According to SevenNet-0 (machine-learned potential), Mo2CoNiP2 (P-62m, hexagonal) has an E_form of -0.64 eV/atom.

At the r2SCAN+rVV10 level, ordered W0.5Mo0.5S0.5Se1.5 (P3m1, trigonal) (remark: doubtful: it includes the strain energy of another functional's geometry) shows an E_form of -0.74 eV/atom.

At the GGA-PBE level, Dy3Ni6Ga2 (Im-3m, cubic) shows an E_form of -0.56 eV/atom.

At the optB88-vdW level, MnIrB2P2 (P1, triclinic) (remark: doubtful: it includes the strain energy of another functional's geometry) shows an E_form of -0.04 eV/atom.